Computed values

Formula; Space group; System; Theory; Tensile surface stress τ averaged over in-plane directions [N/m]
Al2WO6 (001); P4_2/mnm, #136; AlO2 termination above WO2; r²SCAN; 0.9